DFT results

HSE06 gives rhombohedral Pb₃Ta₄O₁₃ in R3m an energy of formation of -2.47 eV per atom.

r²SCAN+D4 gives trigonal Bi₃SI₇ in P3m1 an energy of formation of -0.50 eV per atom.

r²SCAN+rVV10 predicts that trigonal RhIrTe₂ in P-3m1 has an energy of formation of -0.15 eV per atom.

PBE predicts that cubic Tc₂AlSi in Fm-3m has an energy of formation of -0.33 eV per atom.